Computed values

We ran r²SCAN on F2 O2 Tl1 V1 (space group P21) and found that its average volume per atom is 15.7 Å^3/atom.
We ran r2SCAN+rVV10 on I5 In1 Pb2 (space group I4/mcm) and found that its average volume per atom is 37.0 Å^3/atom.
When SmZr2F11 (space group Ibam) is calculated with r²SCAN, the average volume per atom is 15.0 Å^3/atom.
When Ca1 Ni1 Sn1 (space group Pnma) is calculated with r²SCAN, the average volume per atom is 20.8 Å^3/atom.
We ran r²SCAN on Ir1 P2 Pt1 Y2 (space group Imm2) (nonmagnetic calculation) and found that its average volume per atom is 18.9 Å^3/atom.
When NaAgI2 (space group Pmn21) is calculated with r²SCAN, the average volume per atom is 39.5 Å^3/atom.
We ran HSE06 on As1 Ga4 P2 Sb1 (space group I-4) and found that its average volume per atom is 22.9 Å^3/atom.
We ran r2SCAN+rVV10 on Cl1 F1 Ge1 (space group P212121) and found that its average volume per atom is 20.8 Å^3/atom.